First-principles data

harmonic transition-state theory on rev-vdW-DF2 gives the reaction RuCp2* → Ru(cyclo[CCHCHCHCH])(Cp)* + H* on Ru(0001) precovered with 3.8 CO per nm² (1.59 nm² cell) (remark: this method missed its lab check on clean surfaces' barriers; any barrier to entering the layer is left out; may be too fast, as any rise to the separated fragments isn't counted) a log10 of the probability of reaction per impinging gas molecule at 300 °C, provided the layer does not block it of 0.0. harmonic transition-state theory on RPBE//rev-vdW-DF2 predicts that the reaction SiH3CH3* → CH3* + SiH3* on Si-terminated C54-TiSi2(111) precovered with 8.8 Br per nm² (1.36 nm² cell) (remark: the layer has a lower arrangement that the search missed; the surface itself rearranges; the search may have missed a lower arrangement of the layer; may include a further rebuilding of the surface; the layer is metastable; only an estimate, as no saddle converged) has a log10 of the probability of reaction per impinging gas molecule at 300 °C, provided the layer does not block it of -35.1.